{"formula": "BaPt2Zn2", "sg": "I4/mmm", "xc": "OFR2", "remark": "doubtful: it includes the strain energy of another functional's geometry", "ΔHf [eV/atom]": -0.65}
{"formula": "B1 ZnO", "case": "uniaxial [001] strain of +1.5%, laterally clamped", "xc": "mTASK", "calculated smallest valence-to-conduction band gap at the same k-point [eV]": 3.602, "experiment": "unstrained ZnO (wurtzite, P63mc): band gap = 3.37 eV (bulk)"}
{"formula": "Pd3Cu2Ge", "sg": "Cmmm", "case": "-1% uniaxial strain parallel to [010]", "xc": "r2SCAN meta-GGA", "remark": "without LO-TO splitting", "maximum zone-center phonon frequency (no LO-TO splitting) [1/cm]": 218}
{"formula": "CdMgSSe", "sg": "Pmm2", "xc": "AFQMC", "cohesive energy per atom [eV/atom]": 3.245}
{"formula": "CuHg2AlSe3S", "sg": "Cm", "xc": "r2SCAN meta-GGA", "ΔHf [eV/atom]": -0.52}
{"formula": "Al2In2PAsSb2", "sg": "Cm", "case": "-1% uniaxial strain parallel to [100]", "xc": "MACE-MPA-0 (machine-learned potential)", "E_strained − E_unstrained [meV/atom]": 0.672, "σ (uniaxial, tension positive) [GPa]": -0.761}
{"formula": "InGa3AsSb3", "sg": "Cm", "case": "at a pressure of 3 GPa", "xc": "PET-MAD-S 1.6 (machine-learned potential)", "lowest ω_opt(Γ) (< 0 if imaginary) [1/cm]": 40.18}
{"formula": "Rh2AuGe", "sg": "P4/mmm", "xc": "MS-B86bl", "remark": "doubtful: it includes the strain energy of another functional's geometry", "ΔHf [eV/atom]": -0.14}